1. ZrHfO4 [Pc], La substitutional on Zr, total magnetic moment 2 μB for q = +1 and 1 μB for q = 0: HISS (remark: the same atoms are lower as another defect) mass-weighted displacement ΔQ between the charge states (+1/0) 3.07 amu^½ Å, largest displacement of an atom between the charge states (+1/0) 0.17 Å
2. gas-phase oxidative addition WCp2 + SiH2Cl2 → W(SiH2Cl)Cp2Cl: PW6B95-D3(BJ)//ωB97X-D3(BJ) (remark: the same calculation in ωB97M-V missed its lab check on activation energies; strong spin-orbit coupling is left out) activation enthalpy at 298 K (from separated reactants, triplet path) -11.4 kJ/mol